DFT results

At the HISS level, intermetallic Ag2La4HgSn [Pmmm] shows a DOS within ~0.4 eV of EF of 0.718 states/eV per atom. According to r2SCAN+rVV10, CaCu2Al2 [P4/nmm] (remark: doubtful) has a DOS within ~0.2 eV of EF of 0.408 states/eV per atom. According to SCAN0, Bi_Sn (next to 3 S and 3 Se) in ZrSn2S2Se4 [P3m1] (1 out of 8) (remark: doubtful) has a theoretical widest DOS gap near the Fermi level EF of 0.612 eV, a cell spin magnetic moment of 0.500 Bohr magnetons and a maximum site-projected spin moment of 0.056 Bohr magnetons. According to r2SCAN, the tin mercury sulfide SnHgS2 [P-1] has a DOS within ~0.2 eV of EF of 0.324 states/eV per atom. According to r2SCAN+rVV10, Fe4Co [P-3m1] has a DOS within ~0.4 eV of EF of 1.421 states/eV per atom. According to PBEsol, a (110)-oriented intermetallic FeNiZn2 surface [P4/mmm] (7.4-Å-thick slab) has a surface formation energy of 1.91 J/m². According to r2SCAN+SOC, the (110) surface of Ti2NbRu3 [P4/mmm] (8.7 Å film) has a workfunction of 4.54 eV. According to r2SCAN+D3(BJ)-ATM+SOC, neutral S_i in indium sulfide In5S8 [I-4m2] (26-atom supercell, S-rich conditions) (remark: doubtful: it includes the strain energy of another functional's geometry) has a ΔEf of -1.19 eV. At the HSE06 level, Pb4SnSSe4 [C2/m] shows a theoretical band gap of 0.50 eV. At the HSE06 level, neutral V_La (14-fold site) in intermetallic La5Ag2Sn [I4/mcm] (32-atom simulation cell, with respect to the elemental phases) (remark: doubtful: it includes the strain energy of another functional's geometry) shows a ΔEf of 1.35 eV. At the r2SCAN+rVV10+SOC level, Sn_Sb in Heusler MgPd2Sb (1 out of 8) shows a DOS within ~0.4 eV of EF of 0.312 states/eV per atom. According to r2SCAN, La substituting for Ba (site 3 of 4) in Ba7In3O2 [P2/m] (1 in 14) has a unit-cell parameter a of 5.367 angstrom, a lattice constant b of 5.570 angstrom, a c lattice constant of 13.51 angstrom, a ⟨dNN⟩ (dopant site, 2-fold coordination) of 2.407 angstrom and a per-atom volume change ΔV/V0 of -1.570 %. According to PBEsol, the (100) surface of praseodymium palladium silicide PrPd2Si2 [I4/mmm] (4.1-Å-thick slab) (remark: not the ground state) has a DOS within ~0.2 eV of EF of 2.134 states/eV per atom, a spin polarization P close to the Fermi level of 57.57 % and a maximum site-projected spin moment of 2.112 Bohr magnetons. At the HSE06 level, the (110) surface of CrTaC2 [P4/mmm] (8.6 Å film) (remark: doubtful) shows a workfunction of 4.28 eV. At the PBEsol level, Zr5CN4 [Immm] shows a DOS within ~0.4 eV of EF of 0.302 states/eV per atom. According to GAM, ordered SrCuSi1.75Ge0.25 [Cm] (remark: doubtful: it includes the strain energy of another functional's geometry) has an energy relative to the composition-weighted average of SrCuSi2 and SrCuGe2 in their Cmcm forms of 3.143 meV atom⁻¹.